Calculated properties

1. Cl2 F4 Na1 V1 in C2/m: DFT (r2SCAN) Bader volume averaged over Na sites 8.7 Å3, Bader volume averaged over V sites 6.4 Å3, Bader volume averaged over Cl sites 33.8 Å3, Bader volume averaged over F sites 16.3 Å3
2. Ba2CdPuO6 in P21/c: r2SCAN+U Bader volume averaged over Ba sites 23.5 Å3, Bader volume averaged over Cd sites 13.7 Å3, Bader volume averaged over Pu sites 13.4 Å3, Bader volume averaged over O sites 14.0 Å3
3. Ca1 O3 Sr2 in P-3m1: DFT (r2SCAN) Bader volume averaged over Sr sites 16.6 Å3, Bader volume averaged over Ca sites 12.3 Å3, Bader volume averaged over O sites 16.9 Å3
4. Cu3(PO4)2·H2O in C2/c: r2SCAN+U Bader volume averaged over Cu sites 10.1 Å3, Bader volume averaged over H sites 1.4 Å3, Bader volume averaged over P sites 2.7 Å3, Bader volume averaged over O sites 13.8 Å3
5. Ga1 Mg2 Pd2 Sc5 in P4/mbm: DFT (r2SCAN) Bader volume averaged over Sc sites 14.0 Å3, Bader volume averaged over Mg sites 17.3 Å3, Bader volume averaged over Pd sites 37.0 Å3, Bader volume averaged over Ga sites 34.6 Å3
6. B4 Os4 Sm1 in P4₂/n: DFT (r2SCAN) Bader volume averaged over Sm sites 17.1 Å3, Bader volume averaged over Os sites 16.4 Å3, Bader volume averaged over B sites 7.9 Å3
7. LaYPd4Al2 in P-6m2: DFT (r2SCAN) Bader volume averaged over La sites 22.2 Å3, Bader volume averaged over Y sites 15.1 Å3, Bader volume averaged over Pd sites 24.7 Å3, Bader volume averaged over Al sites 10.9 Å3
8. Cu1 Rb1 Sc1 Se3 in P2₁/m: r2SCAN+rVV10 Bader volume averaged over Rb sites 27.3 Å3, Bader volume averaged over Cu sites 13.2 Å3, Bader volume averaged over Sc sites 10.6 Å3, Bader volume averaged over Se sites 33.6 Å3
9. Ru3 Sc1 Ti2 in P4/mmm: DFT (r2SCAN) Bader volume averaged over Sc sites 9.8 Å3, Bader volume averaged over Ti sites 9.2 Å3, Bader volume averaged over Ru sites 20.6 Å3
10. YBO₃ (yttrium orthoborate) in Cmcm: DFT (r2SCAN) Bader volume averaged over Y sites 12.1 Å3, Bader volume averaged over B sites 1.2 Å3, Bader volume averaged over O sites 13.7 Å3
11. In2 Sb1 Te1 in P4/mmm: r2SCAN+rVV10 Bader volume averaged over In sites 22.6 Å3, Bader volume averaged over Sb sites 33.9 Å3, Bader volume averaged over Te sites 35.0 Å3
12. YbMg2Cu9 in P63/mmc: DFT (r2SCAN) Bader volume averaged over Yb sites 15.4 Å3, Bader volume averaged over Mg sites 6.3 Å3, Bader volume averaged over Cu sites 15.8 Å3